Computed values

* CsNa2Cl3 (P-3m1): PET-OMAD-S (machine-learned potential) (remark: without LO-TO splitting) highest phonon wavenumber at q = 0 (without LO–TO splitting) 210 cm⁻¹
* Au₇Pb (Fm3̄m): WC (remark: without LO-TO splitting) highest phonon wavenumber at q = 0 (without LO–TO splitting) 160 cm⁻¹